Compound; Theory; Remark; Calculated electronic band gap of the insulating layer [eV]
amorphous Al0.7Mg0.3O0.98N0.25 on GaN; dielectric-dependent PBE0; a learned potential made the glass; 5.58
amorphous La0.7Zr0.3O1N0.43 on 4H-SiC; dielectric-dependent PBE0; a learned potential made the glass; 3.69
amorphous La0.9Al0.1O1.5 on 4H-SiC; dielectric-dependent PBE0; a learned potential made the glass; 5.28